an intermediate of the gas-phase silylation Ta(N(CH3)2)5 + SiH2Cl2 → Ta(N(CH3)2)4(SiHCl2) + HN(CH3)2, singlet, whose only reacting bonds are the old Ta-N and the new H-N by ωB97X-D3(BJ) → length of the Ta–N bond that is cleaved in the reaction 2.37 Å, Mayer bond index of the Ta-N bond that the reaction cleaves 0.39, length of the H–Si bond that is cleaved in the reaction 2.40 Å, Mayer bond index of the H-Si bond that the reaction cleaves 0.19, Ta–Si distance (bond formed in the reaction) 4.32 Å, bond order (Mayer) of the Ta–Si bond formed on going from reactants to products 0.00